Simulation summary

PBEsol run on In2AlGaO6 (R3, rhombohedral) (remark: doubtful) finished: hole effective mass mh* harmonically averaged over directions = 1.855 m_0
PBEsol run on Lu2TaNbO8 (I-4m2) finished: CBM effective mass = 0.76 m_0
r2SCAN run on TiNbO4 (Cmmm, orthorhombic), (0 1 0) face, 10.2 Å slab finished: DOS near EF (about ±0.2 eV) = 0.589 states/eV per atom
HSE06 run on Bi2Se3 (Pnma) finished: calculated E_gap = 1.5 eV [lab value: Bi2Se3 (tetradymite, R-3m): band gap 0.27 eV (298 K)]